[DFT-PBEsol] otherwise H-saturated Si(110) surface, band of the rock of CH3 bonded to Si (mixed with the wag of SiH2 bonded to C and Si; the higher in wavenumber of 2 such; 2 modes per cell) at the reacting site after the step SiH3CH3(g) → SiH2CH3* + H* (at two bonded surface atoms (bare Si and bare Si)), cell covering 1.3 square nanometres (remark: not checked against measurements; the product may have lower forms; rough, from few k-points): IR intensity per cell summed over both in-plane directions = 150 km/mol
[DFT-PBEsol] germanium (100)-(2×1) surface with one OH group and one hydrogen atom per dimer and the groups lined up on one side of the row, band of the antisymmetric deformation of CH3 bonded to N (12 modes per cell) at the reacting site after the step O-H* + Hf(NMe2)4 → O-Hf(NMe2)3* + HNMe2, cell covering 1.3 square nanometres (remark: not checked against measurements; the product may have lower forms; rough, from few k-points): IR intensity per cell summed over both in-plane directions = 91 km/mol
[rev-vdW-DF2] clean AlAs(110), band of the As-H stretch of AsH bonded to Al and C (one mode per cell) at the reacting site after the step AsH2C(CH3)3(g) → AsHC(CH3)3* + H* (at two bonded surface atoms (bare Al and bare As)), cell covering 1.4 square nanometres (remark: not checked against measurements; the product may have lower forms): I_IR per cell (E ⊥ surface) = 2.5 km/mol
[rev-vdW-DF2] hydroxylated (101) face of α-cristobalite SiO₂ with 4.9 OH nm⁻² present as single silanols, band of the O-H stretch of OH bonded to Si (one mode per cell) at the reacting site after the step O-H* + SiMe3Cl → O-SiMe2Cl* + CH4, cell covering 1.6 square nanometres (remark: not checked against measurements; the product may have lower forms): I_IR per cell (E ⊥ surface) = 10 km/mol
[DFT-PBEsol] NH₂/NH-terminated amorphous Si₃N₄ (4.3 NH₂/nm², 4.3 NH/nm²), band of the wag of NH2 bonded to Si (one mode per cell), cell covering 1.2 square nanometres (remark: not checked against measurements; one small patch, and a learned potential made the glass; less sure, as it couples to atoms that were held): I_IR per cell (E ⊥ surface) = 16 km/mol
[r2SCAN+rVV10] hydroxyl-covered (0001) face of alpha-Al₂O₃ with 15.3 bridged OH groups/nm², band of the rock of CH3 bonded to Si (mixed with the bend of OH bonded to two Al; the 2nd highest in wavenumber of 3 such; 2 modes per cell) at the reacting site after the step O-H* + SiMe3Cl → O-SiMe3* + HCl, cell covering 1.4 square nanometres (remark: not checked against measurements; the product may have lower forms): I_IR per cell (E ⊥ surface) = 10 km/mol
[rev-vdW-DF2] hydroxylated monoclinic HfO2(-111), with 2.3 terminal OH and 2.3 bridging OH per nm², band of the bend of OH bonded to two Hf (mixed with the Hf-O stretch of OH bonded to two Hf; the 4th highest in wavenumber of 5 such; one mode per cell) at the reacting site before the step O-H* + O-HfCl3* → (O)2HfCl2* + HCl (earlier: HfCl4 binds at O-H and loses Cl as HCl), 1.3 nm² cell (remark: not checked against measurements; less sure, as it couples to atoms that were held): I_IR per cell (E ⊥ surface) = 0.2 km/mol
[DFT-PBEsol] hydroxylated hexagonal La₂O₃(0001) surface with 10.0 OH/nm², band of the O-H stretch of OH bonded to three La (8 modes per cell), cell covering 1.2 square nanometres (remark: not checked against measurements; one of several forms of this termination): I_IR per cell (E ⊥ surface) = 59 km/mol
[DFT-PBEsol] AlN(10-10), with one NH2 on each top Al and one H on each top N, band of the C-H stretch of CH3 bonded to N (mixed with the antisymmetric C-H stretch of CH3 bonded to N; the 2nd highest in wavenumber of 3 such; one mode per cell) at the reacting site after the step N-H* + Hf(NMe2)4 → N-Hf(NMe2)3* + HNMe2, 0.9 nm² cell (remark: not checked against measurements; the product may have lower forms): I_IR per cell (E ⊥ surface) = 56 km/mol
[rev-vdW-DF2] fluorinated rutile GeO2(110), with 5.6 terminal F and 5.6 bridging F per nm², band of the Ge-F stretch of F bonded to Ge (6 modes per cell), cell covering 1.1 square nanometres (remark: not checked against measurements): I_IR per cell (E ⊥ surface) = 180 km/mol
[DFT-PBEsol] hydroxylated (111) surface of bixbyite In₂O₃ with a bridging OH density of 3.4 nm⁻², band of the bend of OH bonded to two In (one mode per cell) at the reacting site before the step O-H* + HfCl4 → O-HfCl3* + HCl, cell covering 1.8 square nanometres (remark: not checked against measurements): I_IR per cell (E ⊥ surface) = 0.1 km/mol
[DFT-PBEsol] clean Si0.5Ge0.5(001)-2×1, band of the Si-H stretch of SiH bonded to two Ge and Si (one mode per cell) at the reacting site after the step SiH4(g) → SiH3* + H* (at the two atoms of one dimer (bare Si and bare Si)), cell covering 2.5 square nanometres (remark: not checked against measurements; the product may have lower forms; rough, from few k-points): IR intensity per cell summed over both in-plane directions = 14 km/mol
[DFT-PBEsol] pristine Mo(110) slab, band of the rock of NH2 bonded to two Mo (one mode per cell) at the reacting site after the step NH3 → NH2* + H* (NH3 dissociates at a bond to H), cell covering 1.1 square nanometres (remark: not checked against measurements; the product may have lower forms): I_IR per cell (E ⊥ surface) = 0.1 km/mol
[rev-vdW-DF2] 4H-SiC(0001) slab with one H adsorbed on every first-layer Si atom, band of the bend of SiH bonded to three C (24 modes per cell), cell covering 1.0 square nanometres (remark: not checked against measurements): I_IR per cell (E ⊥ surface) = 0.0 km/mol